DFT results

## an isolated pair of neutral Cr and Ir atoms, lowest electronic state found, relative to the separate atoms
scalar-relativistic PBE0 results
remark: not checked against measurements
interaction energy (0.3 Å apart): 10206.7 eV
interaction energy (0.35 Å apart): 6792.1 eV
interaction energy (0.4 Å apart): 4617.3 eV
interaction energy (0.45 Å apart): 3227.9 eV
interaction energy (0.5 Å apart): 2321.7 eV
interaction energy (0.6 Å apart): 1266.4 eV

## amorphous In-Zn oxide (In:Zn = 1:3), In atom (neighbours O at 2.12, 2.16, 2.21, 2.23, 2.28 and 2.28 Å; nearest metal Zn at 3.05 Å; 3.59 Å from the defect) at an O vacancy (charge +1; the missing O was bonded to 2 In and 1 Zn; nearest metals Zn at 1.8 Å, In at 2.2 Å, In at 2.3 Å, Zn at 3.2 Å and Zn at 3.3 Å)
DFT-r2SCAN results
remark: a learned potential made the glass; it may ionize in a larger cell; this form is never the stable one in HSE06
net s spin on the atom (in its PAW sphere): 0.002 electrons
net p spin on the atom (in its PAW sphere): 0.000 electrons
net d spin on the atom (in its PAW sphere): 0.000 electrons